CGe3PbSi2Sn (space group Cm, no. 8) / r2SCAN / mean distance from Sn to its nearest neighbour: 2.329 Å / mean distance from Pb to its nearest neighbour: 2.337 Å
LaO4Sb (space group I41/a, no. 88) / PBEsol / elastic constant C13: 76.36 GPa / elastic constant C33: 167.5 GPa / elastic constant C44: 33.78 GPa / Poisson's ratio (Hill average): 0.386 / longitudinal speed of sound in a polycrystal: 5.035 km/s / transverse speed of sound in a polycrystal: 2.167 km/s
Ga2GeSe (space group I-42d, no. 122) / PBEsol / electron effective mass: 0.02 m_e
Sb2SnSrZn (space group Cmc21, no. 36) / PBEsol / density of states within about 0.2 eV of the Fermi level: 0.196 states/eV per atom